An ordered alloy with Se on 1 of 16 Ge sites in Ge (space group Fd-3m) (neutral Ge15Se cell of symmetry F-43m, in tension along [111], other stresses relaxed) was studied in r²SCAN (remark: on a coarse k-mesh that may miss the band edges), where its bandgap between the highest occupied and lowest unoccupied states at the maximum of the r2SCAN stress–strain curve (zero if the guest species contributes free carriers) equals 0.00 eV.

Within HSE06 on r2SCAN geometries, ScN (space group Fm-3m) (in shear on (001) along [110], other stresses relaxed) (remark: past the first instability in r2SCAN; on a coarse k-mesh that may miss the band edges) is found to have a band gap at the r2SCAN maximum stress of 0.00 eV.

cadmium selenide (CdSe) (space group P6₃mc, no. 186) (wurtzite-type, sheared along [1̄21̄0] on (101̄0) with the remaining stresses relaxed to zero) was studied in HSE06 on r2SCAN geometries (remark: on a coarse k-mesh that may miss the band edges), where its band gap at the r2SCAN maximum stress equals 1.25 eV.

Within r²SCAN, indium arsenide (InAs) (space group F4̄3m, no. 216) (stretched along [100] with all other stress components relaxed to a constant 4 GPa hydrostatic pressure, stress and strain in excess of their hydrostatic values) (remark: past the first instability in r2SCAN; on a coarse k-mesh that may miss the band edges) is found to have a band gap at the r2SCAN maximum stress of 0.00 eV.

Within r²SCAN, an ordered alloy with In on 1 of 4 Ga sites in GaN (space group P63mc) (wurtzite structure, neutral Ga3InN4 cell of symmetry P3m1, In fills whole (0001) planes, in shear on (10-10) along [-12-10], other stresses relaxed) (remark: on a k-mesh that may miss the band edges) is found to have a calculated energy gap between the highest occupied and lowest unoccupied states at 17.5% shear strain (vanishing if the guest species supplies carriers) of 0.72 eV, a calculated energy gap between the highest occupied and lowest unoccupied states at 21% shear strain (vanishing if the guest species supplies carriers) of 0.72 eV, a calculated energy gap between the highest occupied and lowest unoccupied states at 24.5% shear strain (vanishing if the guest species supplies carriers) of 0.75 eV, a calculated energy gap between the highest occupied and lowest unoccupied states at 28% shear strain (vanishing if the guest species supplies carriers) of 0.80 eV, a calculated energy gap between the highest occupied and lowest unoccupied states at 29.8% shear strain (vanishing if the guest species supplies carriers) of 0.83 eV and a calculated energy gap between the highest occupied and lowest unoccupied states at 31.5% shear strain (vanishing if the guest species supplies carriers) of 0.86 eV.